Computed values

Crystal & Symmetry & Theory & Remark & ΔE$_{mix}$ vs. Pm-3m Na$_{4}$Br$_{3}$I and Pm-3m Ag$_{4}$Br$_{3}$I [meV/atom] \\
\hline
Na2Ag2Br3I & P4/mmm & SG4 & doubtful: the cell and its end members may not have kept one structure & 29.84 \\